The (010) surface of bridgmanite (MgSiO3) (Pnma) (ending in MgO over O, from the bulk band edges) was studied in HSE06, where its electron affinity equals -1.47 eV. Within r2SCAN, the (111) face of B20 RuSi (top layer Si, then 3 Ru, from the bulk band edges) is found to have an electron affinity of 4.78 eV. Within r2SCAN, the (20-1) surface of Cu2Al2SeS3 (C2) (ending in Cu over S, from the bulk band edges) is found to have an electron affinity of 3.34 eV. The (010) surface of TmTaO4 (P2/c) (ending in 2 O over Tm, from the bulk band edges) was studied in HSE06 (remark: 4f levels left out), where its electron affinity equals 3.12 eV. Within r2SCAN, the (110) face of Ag3In(PO4)2 (C2/m) (top layer AgO (out of AgPO), then P (out of AgPO) and 2 O, from the bulk band edges) is found to have an electron affinity of 4.80 eV. The (91-1) surface of KCr5S8 (C2/m) (ending in KCr5S8 over KCr5S8, from the bulk band edges) was studied in HSE06, where its electron affinity equals 3.69 eV. The (100) face of SmTiO3Cl (C2/m) (top layer O, then TiCl, from the bulk band edges) was studied in r2SCAN (remark: 4f levels left out), where its electron affinity equals 4.13 eV. Within HSE06, the (110) surface of rock-salt RbF (Fm-3m) (ending in half a plane of RbF over RbF, from the bulk band edges) is found to have an electron affinity of -0.37 eV.